Computed values

crystal	space group	case	theory	remark	result
rhombohedral Hf<sub>4</sub>C<sub>3</sub>N	#166	+2.4% biaxial strain in (11-20), no Poisson relaxation	PBEsol	doubtful	energy relative to the unstrained cell 26.29 meV/atom
tetragonal niobium dioxide	#136	with the lattice vectors of VO<sub>2</sub>	PBE	-	density of states within about 0.2 eV of the Fermi level 0.505 states/eV per atom
rhombohedral Mn<sub>2</sub>YO<sub>4</sub>	#166	-	r2SCAN+rVV10	-	density of states within about 0.4 eV of the Fermi level 0.293 states/eV per atom; spin polarisation near the Fermi level 100 %; largest spin moment on one atom 4.463 μB
Sn6Pb2SSe5Te2	Pm	-	r2SCAN	-	volume 30 Å³ per atom
trigonal Sc<sub>2</sub>YN<sub>3</sub>	#164	external pressure of 12 GPa	PBE	-	lattice constant a 3.223 Å; lattice constant c 15.79 Å; density 5.164 g/cm³; mean distance to the nearest neighbour 2.263 Å; shortest distance from Y to its first shell of neighbours 2.346 Å; longest distance from Y to its first shell of neighbours 2.346 Å
tetragonal NbTiO<sub>4</sub>	#119	[100], [001] shear strain component = +3.38%	PBEsol	-	mean distance to the nearest neighbour 1.977 Å; shortest distance from Ti to its first shell of neighbours 1.966 Å; longest distance from Ti to its first shell of neighbours 2.013 Å
tetragonal Ni<sub>2</sub>Pt	#139	-	PBEsol	-	lattice constant a 2.649 Å; lattice constant c 10.32 Å; density 14.32 g/cm³; mean distance to the nearest neighbour 2.489 Å
orthorhombic In<sub>2</sub>Ca<sub>2</sub>O<sub>5</sub>	#46	ε<sub>biax</sub> = -1% in the (001) plane	PBE	-	longest distance from In to its first shell of neighbours 2.265 Å; strain normal to the (001) plane 0.688 %
GeBi3SbSe7	P3m1	-	rSCAN	doubtful: it includes the strain energy of another functional's geometry	formation energy -0.3 eV per atom
orthorhombic Mn<sub>2</sub>HoCAs	#63	-	PBE	-	lattice constant a 3.695 Å; lattice constant b 10.64 Å; lattice constant c 7.086 Å
MgZn3O4	Cc	-3% biaxial strain in the (001) plane	LDA	-	mean electron effective mass 0.23 electron masses
trigonal Al<sub>2</sub>MgCGe	#156	-2.4% uniaxial strain parallel to [0001]	PBE	-	density of states within about 0.2 eV of the Fermi level 0.174 states/eV per atom; energy relative to the unstrained cell 2.859 meV/atom; uniaxial stress, positive in tension -2.459 GPa